TaNb2WC4 in No. 160, keeping the ZrNb2WC4 lattice by HSE12s → D(E) averaged from about 0.2 eV below to about 0.2 eV above E_F 0.304 states/eV per atom
La4PdPtAl2 in Pmm2 by r2SCAN → mass density 6.934 g/cc, mean nearest-neighbor separation 2.797 Å, a-axis length 4.400 Å, b 4.738 Å, lattice parameter c 10.47 Å, mean distance between the lanthanum site and the 7 closest atoms 3.275 Å